DFT results

r²SCAN run on HfZrTiPd4As4 (space group Pm) finished: quadrupole coupling size (Zr) = 12.5 MHz, highest NQR line (Zr) = 3.70 MHz, field gradient Vzz (Ti) = -1.63 ×10²¹ V/m², field gradient's asymmetry (Ti) = 0.31, quadrupole coupling size (Ti) = 9.73 MHz, highest NQR line (Ti) = 2.06 MHz
r²SCAN run on monoclinic Hf2ZrNiPd3As4 (space group Pm) finished: quadrupole coupling size (Ni) = 14.9 MHz, highest NQR line (Ni) = 7.64 MHz
r²SCAN run on Cs3SrAs2O6 (space group P-3m1) finished: quadrupole coupling size (As) = 105 MHz, highest NQR line (As) = 52.3 MHz, field gradient Vzz (O) = 10.6 ×10²¹ V/m², field gradient's asymmetry (O) = 0.23, quadrupole coupling size (O) = 6.56 MHz, highest NQR line (O) = 1.95 MHz
r²SCAN run on InO2H (space group Pnnm) finished: quadrupole coupling size (O) = 0.828 MHz, highest NQR line (O) = 0.247 MHz, field gradient Vzz (H) = 0.23 ×10²¹ V/m², field gradient's asymmetry (H) = 0.57, quadrupole coupling size (H) = 0.016 MHz, highest NQR line (H) = 0.014 MHz